When the (10-11) surface of ilmenite-type ZnSnO3 (R-3) (13.1 Å film) is calculated with r2SCAN+D3(BJ)-ATM, the electron affinity (EA) is 5.18 eV.

When cubic cesium potassium antimonide is calculated with DD-r2SCANH, the calculated maximum bandgap in the neighbourhood of the Fermi energy is 2.048 eV and the calculated energy gap between occupied and unoccupied states is 2.048 eV. Measurements on it find a band gap of 1.0 eV (cubic, p-type photocathode).

We ran AM05 on Hg_In (6-fold site) in In₄SnMgS₈ (No. 160) (1 out of 8) and found that its D(E) averaged from about 0.4 eV below to about 0.4 eV above EF is 0.158 states/eV per atom.

When Cu₂CoSc₃(010) surface (No. 65) (13.4 Å thick film) is calculated with HSE12s, the work function φ is 3.66 eV.

We ran DFT-HSE06 on a neutral Y-on-Pt antisite in YRhPt2 (P4/mmm) (32-atom cell) and found that its D(E) averaged from about 0.4 eV below to about 0.4 eV above EF is 0.577 states/eV per atom.

When a neutral Ag vacancy in Ag2CdSnS2Se2 (C2) (32-atom cell, from the pure elements) is calculated with DFT-r2SCAN, the defect formation enthalpy ΔHf is 0.97 eV.

We ran DFT-PBEsol on a neutral Si-on-Sn antisite (next to 4 Sn) in SiSn (P2/m) (24-atom cell) and found that its D(E) averaged from about 0.4 eV below to about 0.4 eV above EF is 0.142 states/eV per atom.

When Sc_Ir⁰ in CoIrTiSc (No. 216) (32-atom supercell, elemental reference states) is calculated with DFT (LDA) (remark: doubtful), the defect formation enthalpy ΔHf is 2.80 eV.